Calculated properties

| Compound | Symmetry | System | Theory | Result |
|---|---|---|---|---|
| scandium niobate (ScNbO$_{4}$) | C2/m, #12 | (110) surface, film thickness 7.4 Å | DFT (PBEsol) | electron affinity 3.42 eV |
| SnPd$_{2}$BaSb | P2$_{1}$/m, #11 | (010) surface, film thickness 4.7 Å | DFT (PBEsol) | γ$_{surf}$ 0.79 J/m^2 |